Calculated properties

Br-covered Mo(211) at a coverage of 12.4 Br atoms/nm², starting from the clean surface, removal of one surface atom as MoBr5(g), lateral cell area of 0.97 nm² | RPBE//r²SCAN+rVV10 (remark: not checked against measurements; a rebuilt layer, which a real surface needn't reach; an upper bound; r2SCAN+rVV10's magnetism here may be an artefact) | ΔE_removal at the most favorable site found, with any ligands drawn from the surface: -1.46 eV
initially bare NiSi(010), in the setting Pnma, whose b is the shortest axis, after adsorbing 14.2 O per nm², removal of one surface atom as NiO(g), 1.13 nm² cell | rev-vdW-DF2//r²SCAN+rVV10 (remark: not checked against measurements; a rebuilt layer, which a real surface needn't reach; an upper bound; the starting surface has a lower form) | ΔE_removal at the most favorable site found, with any ligands drawn from the surface: 7.64 eV
initially bare Si0.5Ge0.5(100), with buckled dimers (p(2×2)), after adsorbing 13.1 F per nm², removal of one surface atom as GeF4(g), 1.23 nm² cell | rev-vdW-DF2//r²SCAN+rVV10 (remark: not checked against measurements; a rebuilt layer, which a real surface needn't reach; an upper bound; one random arrangement of the alloy) | ΔE_removal at the most favorable site found, with any ligands drawn from the surface: 5.78 eV
clean (2×2) adatom-reconstructed Si(111) surface, with rest atoms, after uptake of 19.5 F atoms/nm², removal of one surface atom as SiF3(g), lateral cell area of 1.53 nm² | HSE06//r²SCAN+rVV10 (remark: not checked against measurements; a rebuilt layer, which a real surface needn't reach; an upper bound) | ΔE_removal at the most favorable site found, with any ligands drawn from the surface: 2.67 eV
half-OH, half-H terminated Ge(100)-(2×1) surface (one of each per dimer, every OH on the same side of the row) with Cl in place of 0.8 OH per nm², removal of one surface atom as GeCl(g), lateral cell area of 1.28 nm² | r²SCAN+rVV10 (remark: not checked against measurements; an upper bound) | ΔE_removal at the most favorable site found, with any ligands drawn from the surface: 5.04 eV
initially bare 4H-SiC(11-20) slab + 18.6 F nm⁻², removal of one surface atom as CF4(g), lateral cell area of 1.07 nm² | rev-vdW-DF2//r²SCAN+rVV10 (remark: not checked against measurements; a rebuilt layer, which a real surface needn't reach; an upper bound) | ΔE_removal at the most favorable site found, with any ligands drawn from the surface: 6.27 eV
F-covered Ru(10-10) at a coverage of 13.1 F atoms/nm², starting from the clean surface, removal of one surface atom as RuF4(g), lateral cell area of 0.92 nm² | RPBE//r²SCAN+rVV10 (remark: not checked against measurements; an upper bound; r2SCAN+rVV10's magnetism here may be an artefact) | ΔE_removal at the most favorable site found, with any ligands drawn from the surface: 2.44 eV
initially bare GaAs(110), after adsorbing 17.7 H per nm², removal of one surface atom as GaH3(g), 1.35 nm² cell | rev-vdW-DF2//r²SCAN+rVV10 (remark: not checked against measurements; a rebuilt layer, which a real surface needn't reach; an upper bound) | ΔE_removal at the most favorable site found, with any ligands drawn from the surface: 2.32 eV
initially bare Ir(111), after adsorbing 23.6 O per nm², removal of one surface atom as IrO3(g), 0.76 nm² cell | rev-vdW-DF2//r²SCAN+rVV10 (remark: not checked against measurements; a rebuilt layer, which a real surface needn't reach; an upper bound; r2SCAN+rVV10's magnetism here may be an artefact) | ΔE_removal at the most favorable site found, with any ligands drawn from the surface: 4.11 eV
β-Si3N4(10-10) surface bearing 4.5 NH2 and 4.5 NH per nm², with 4.5 HF per nm² adsorbed, removal of one surface atom as NH3(g), lateral cell area of 1.32 nm² | HSE06//r²SCAN+rVV10 (remark: not checked against measurements; an upper bound) | ΔE_removal at the most favorable site found, with any ligands drawn from the surface: 0.32 eV
initially bare diamond(100), with symmetric dimers (2×1), after adsorbing 4.0 HF per nm², removal of one surface atom as CF4(g), lateral cell area of 1.01 nm² | HSE06//r²SCAN+rVV10 (remark: not checked against measurements; an upper bound; r2SCAN+rVV10's magnetism here may be an artefact) | ΔE_removal at the most favorable site found, with any ligands drawn from the surface: 12.82 eV
GaN(10-10), with one F on each top Ga and one H on each top N, after adsorbing 1.0 HF per nm², removal of one surface atom as GaF3(g), 0.99 nm² cell | RPBE//r²SCAN+rVV10 (remark: not checked against measurements; an upper bound) | ΔE_removal at the most favorable site found, with any ligands drawn from the surface: 2.75 eV
tetragonal SrTiO3(001) with a TiO2 top layer, originally bare, after O-to-F substitution of 5.0 O per nm² at 2 F per replaced O, removal of one surface atom as TiF4(g), lateral cell area of 1.21 nm² | RPBE//r²SCAN+rVV10 (remark: not checked against measurements; a rebuilt layer, which a real surface needn't reach; an upper bound; the slab may be too thin) | ΔE_removal at the most favorable site found, with any ligands drawn from the surface: 3.45 eV
Br-covered W(110) at a coverage of 3.5 Br atoms/nm², starting from the clean surface, removal of one surface atom as W(g), lateral cell area of 0.85 nm² | r²SCAN+rVV10 (remark: not checked against measurements; an upper bound) | ΔE_removal at the most favorable site found, with any ligands drawn from the surface: 9.57 eV
bare ZrO2(001) (monoclinic, rearranged, 5.6 O replaced per nm², 2 Cl added per O removed), removal of one surface atom as ZrCl4(g), lateral cell area of 1.07 nm² | RPBE//r²SCAN+rVV10 (remark: not checked against measurements; a rebuilt layer, which a real surface needn't reach; an upper bound) | ΔE_removal at the most favorable site found, with any ligands drawn from the surface: 0.63 eV
restructured fluorinated hexagonal-La2O3(0001) slab with F, after HF adsorption at 3.3 per nm², removal of one surface atom as LaF3(g), lateral cell area of 1.20 nm² | HSE06//r²SCAN+rVV10 (remark: not checked against measurements; a rebuilt layer, which a real surface needn't reach; an upper bound) | ΔE_removal at the most favorable site found, with any ligands drawn from the surface: 4.09 eV
rearranged form of bare β-Ga2O3(010), after replacing 7.3 O per nm² by 2 F each, removal of one surface atom as GaF3(g), 1.37 nm² cell | HSE06//r²SCAN+rVV10 (remark: not checked against measurements; a rebuilt layer, which a real surface needn't reach; an upper bound) | ΔE_removal at the most favorable site found, with any ligands drawn from the surface: 3.11 eV
initially clean m-WO3(001) with an adsorbed HBr density of 3.7 × 10¹⁴ cm⁻², removal of one surface atom as WO2Br2(g), lateral cell area of 1.08 nm² | rev-vdW-DF2//r²SCAN+rVV10 (remark: not checked against measurements; an upper bound) | ΔE_removal at the most favorable site found, with any ligands drawn from the surface: 3.53 eV
H-adsorbed wurtzite ZnO(10-10) (4.5 atoms/nm², initially bare), removal of one surface atom as H2O(g), lateral cell area of 1.34 nm² | RPBE//r²SCAN+rVV10 (remark: not checked against measurements; an upper bound) | ΔE_removal at the most favorable site found, with any ligands drawn from the surface: 0.35 eV
initially clean amorphous InGaZnO4 with 3.4 O atoms per nm² each replaced by 2 F, removal of one surface atom as InF3(g), lateral cell area of 1.16 nm² | rev-vdW-DF2//r²SCAN+rVV10 (remark: not checked against measurements; a rebuilt layer, which a real surface needn't reach; an upper bound; one patch of a glass that a learned potential made) | ΔE_removal at the most favorable site found, with any ligands drawn from the surface: 4.31 eV
initially bare Pd(111), after adsorbing 22.9 O per nm², removal of one surface atom as PdO(g), 0.79 nm² cell | rev-vdW-DF2//r²SCAN+rVV10 (remark: not checked against measurements; a rebuilt layer, which a real surface needn't reach; an upper bound; its electronic state is in doubt; r2SCAN+rVV10's magnetism here may be an artefact) | ΔE_removal at the most favorable site found, with any ligands drawn from the surface: 5.28 eV
rearranged form of fluorinated α-Al2O3(1-102), with terminal F and bridging F, after adsorbing 3.3 HF per nm², removal of one surface atom as AlF3(g), 1.22 nm² cell | r²SCAN+rVV10 (remark: not checked against measurements; a rebuilt layer, which a real surface needn't reach; an upper bound) | ΔE_removal at the most favorable site found, with any ligands drawn from the surface: 2.91 eV
Br-covered Nb(110) at a coverage of 9.8 Br atoms/nm², starting from the clean surface, removal of one surface atom as NbBr3(g), lateral cell area of 0.92 nm² | rev-vdW-DF2//r²SCAN+rVV10 (remark: not checked against measurements; an upper bound) | ΔE_removal at the most favorable site found, with any ligands drawn from the surface: 4.34 eV
F-substituted α-quartz SiO2(0001) (3.5 O nm⁻² removed from the clean siloxane surface, 2 F added per O removed), removal of one surface atom as SiF4(g), lateral cell area of 1.44 nm² | HSE06//r²SCAN+rVV10 (remark: not checked against measurements; a rebuilt layer, which a real surface needn't reach; an upper bound) | ΔE_removal at the most favorable site found, with any ligands drawn from the surface: 4.01 eV
In0.5Ga0.5As(110) slab, initially bare, with Cl surface coverage of 5.5 atoms per square nanometre, removal of one surface atom as GaCl3(g), lateral cell area of 1.46 nm² | r²SCAN+rVV10 (remark: not checked against measurements; a rebuilt layer, which a real surface needn't reach; an upper bound; the alloy is an ordered stand-in) | ΔE_removal at the most favorable site found, with any ligands drawn from the surface: 2.58 eV
AlN(0001) with 1.0 × 10¹⁴ HF/cm² adsorbed on an initial termination of 75% Al–OH and 25% Al–H2O, removal of one surface atom as NH3(g), lateral cell area of 1.00 nm² | r²SCAN+rVV10 (remark: not checked against measurements; a rebuilt layer, which a real surface needn't reach; an upper bound; the polar slab has an unscreened field; the starting surface has a lower form) | ΔE_removal at the most favorable site found, with any ligands drawn from the surface: 1.14 eV
initially bare α-MoO3(010) slab carrying 5.4 adsorbed HF per nm², removal of one surface atom as H2O(g), lateral cell area of 1.29 nm² | HSE06//r²SCAN+rVV10 (remark: not checked against measurements; a rebuilt layer, which a real surface needn't reach; an upper bound; the slab may be too thin) | ΔE_removal at the most favorable site found, with any ligands drawn from the surface: 0.73 eV